First-principles data

Q: What does LDA give for GeSiSn (space group No. 156)?
A: The density of states within about 0.4 eV of the Fermi level is 0.092 states/eV per atom.

Q: What does PET-OMat-S (machine-learned potential) give for MnNV (space group No. 109)?
A: The elastic constant C44 is 63.17 GPa.

Task: estimate the GGA-PBEsol result for As substituting for Ge (next to 1 Ge, 1 Si and 2 Sn) in Si6Ge3CSn2 (space group P1) (1 in 12).
Answer: substitution energy -0.16 eV

Q: What does LDA give for the neutral point defect V_Sn in ordered Sn₀.₅Si₀.₅O₂ (space group No. 65) (+2% equibiaxial strain parallel to (001) ({001} of the underlying tetragonal lattice), 24-atom simulation cell, pure elements as reservoirs) (remark: doubtful: it includes the strain energy of another functional's geometry)?
A: The formation energy is 9.27 eV.

Task: estimate the SevenNet-0 (machine-learned potential) result for HfN₂OTi₂ (space group No. 107).
Answer: elastic constant C11 404.1 GPa, elastic constant C12 323.5 GPa, elastic constant C13 152.0 GPa, elastic constant C33 427.8 GPa and elastic constant C44 -8.21 GPa

Q: What does PBE+D4 give for the (001) alpha-cristobalite-like carbon dioxide surface (thickness t = 7.0 Å)?
A: The calculated smallest direct gap is 5.544 eV.

Task: estimate the LDA result for a 2D sheet of O₆Pb₅Sn (space group No. 6) (1L).
Answer: hole mass (harmonic mean over directions) 5.748 m_e

Task: estimate the HSE result for GeSb₂Se₄ (space group No. 160) (remark: doubtful: the step to a band edge, which was taken from another method's bands, may not hold here).
Answer: calculated smallest direct gap 0.330 eV